{"compound": "ThCr2Si2-type BaRu2As2", "space_group": "I4/mmm", "method": "PET-OMAD-S (machine-learned potential)", "E_form [eV atom⁻¹]": -0.66}
{"compound": "Bi1 Cu1 Sr1", "space_group": "P-6m2", "method": "OFR2", "density of states N(E) averaged over approximately E_F ± 0.2 eV [states/eV per atom]": 0.251, "mean Fermi speed [10⁵ m/s]": 3.706}
{"compound": "Ag1 Mn1 Se2", "space_group": "P-3m1", "system": "neutral selenium vacancy, supercell size: 36 atoms, reference: pure elements", "method": "LDA", "remark": "doubtful: it includes the strain energy of another functional's geometry", "formation enthalpy [eV]": 1.46}
{"compound": "Ag1 I1 In2 Te3", "space_group": "Cm", "method": "HSE", "computed largest eigenvalue gap in the neighborhood of the Fermi level [eV]": 1.315, "computed occupied-unoccupied gap [eV]": 1.315}